formula  system  theory  remark  result
amorphous Ga-Zn oxide (Ga:Zn = 5:1)  H on metal at an O vacancy holding one H (charge +1)  HSE06 on r2SCAN geometries  such values missed their lab check, which had only other elements; a learned potential made the glass; some sites include a lasting rearrangement of the glass  average absolute value of C_Q(²H) across 24 sites 0.082 MHz; lowest absolute value of C_Q(²H) across 24 sites 0.061 MHz; ²H C_Q magnitude (max. of 24 sites) 0.109 MHz; 1σ dispersion in the magnitude of C_Q (e²qQ/h) for ²H over 24 sites 0.013 MHz; ²H NQCC magnitude abs(C_Q), averaged over the 7 sites where it is bonded to 1 Ga 0.079 MHz; ²H NQCC magnitude abs(C_Q), averaged over the 14 sites where it is bonded to 2 Ga 0.084 MHz
low-density amorphous InGaZnO4 (5.53 g/cm³)  hydroxyl's H at interstitial H (charge +1)  LAK on r2SCAN geometries  such values missed their lab check, which had only other elements; a learned potential made the glass; some sites aren't minima in HSE06; some sites include a lasting rearrangement of the glass  average absolute value of C_Q(²H) across 37 sites 0.252 MHz; lowest absolute value of C_Q(²H) across 37 sites 0.121 MHz; ²H C_Q magnitude (max. of 37 sites) 0.309 MHz; 1σ dispersion in the magnitude of C_Q (e²qQ/h) for ²H over 37 sites 0.048 MHz; ²H quadrupole coupling e²qQ/h (C_Q), average magnitude over the 7 sites with the H-bearing O bonded to 1 Ga and 2 Zn 0.259 MHz; average absolute quadrupolar coupling constant C_Q of H-2, 6 sites with its O bonded to 2 In 0.270 MHz